* Gd3NiSb3 (Imm2): r2SCAN meta-GGA shear modulus 43 GPa, modulus of elasticity in tension 107 GPa
* LiAgAl2S4 (I-4, no. 82): HSE06+D3 cell volume per atom 19.7 A^3/atom
* Ac3AsSe2 (Immm, no. 71): r²SCAN+rVV10 cell volume per atom 31.8 A^3/atom
* TlCu4S3 (P4/mmm, no. 123): r2SCAN meta-GGA formation energy -0.30 eV per atom
* orthorhombic ε-Ga2O3: r2SCAN meta-GGA maximum thickness-extensional electromechanical coupling k_t² 2.0 %, maximum longitudinal piezoelectric strain coefficient 7.1 pC/N, maximum longitudinal piezoelectric constant e_33 0.95 C/m², largest transverse piezoelectric stress coefficient e31,f of a film clamped in plane 0.85 C/m², largest g_33 over all crystal orientations 42.5 mV m/N, (e31,f²/ε)_max 4.5 GPa
* Na6LiSc14As7S14 (P-3, no. 147): r²SCAN+rVV10 formation energy -1.88 eV per atom
* BaB6O10 (P2_1, no. 4): HSE06 hybrid DFT calculated E_g^dir 8.81 eV
* Be2SiO4 (I-4, no. 82), temperature: 300: Boltzmann equation in r²SCAN r2SCAN BTE lattice thermal conductivity at room temperature, averaged over x, y and z 82.98 W/mK, smallest principal value of the lattice thermal conductivity tensor at room temperature calculated with the r²SCAN functional 77.3 W/mK, κ_L anisotropy (max/min) at room temperature from the r²SCAN phonon BTE 1.11, average phonon broadening relative to mode frequency at room temperature from the BTE with the r2SCAN functional 0.33 %, proportion of κ_L due to wave-like phonon tunnelling at room temperature (Boltzmann equation, r2SCAN) 0.13 %
* LuW3C (P4/mmm, no. 123): r2SCAN meta-GGA ρ_calc 15.90 g/cm^3, energy relative to competing phases 111 meV per atom, E_coh 7.30 eV per atom, total DOS at the Fermi energy 0.33 per eV per atom
* CaNi4O8 (R-3m, no. 166), temperature: 300: Boltzmann equation in PET-OMat, on a structure that the potential relaxed and DFT didn't relative weight of the Wigner coherence term in κ_lat at room temperature (BTE with an ML interatomic potential) 4.39 %, relative weight of the four-phonon channel in the scattering of phonons that carry heat, from MLIP-based Boltzmann transport at room temperature 2.3 %, phonon mean-free-path at a normalised accumulated thermal conductivity of 0.5 at room temperature (Peierls–Boltzmann equation, ML interatomic potential) 23.5 nm, lattice thermal conductivity κ_a at room temperature (Boltzmann transport, ML potential) 11.88 W/mK, MLIP-BTE κ_l ∥ b at room temperature 11.88 W/mK, lattice contribution to the c-axis thermal conductivity at room temperature from Boltzmann transport theory with a machine learning potential (MLP) 4.72 W/mK
* CdZnTe2 (I-42d, no. 122): a thermal average over PBEsol's bands (fitted to HSE06's, with spin-orbit coupling) valence-band conductivity effective mass based on HSE06 bands 0.491 m₀
* Al3AsSe3(10-11) surface (R3m, no. 160): r²SCAN+rVV10 (remark: may be polar) surface energy 0.82 J/m2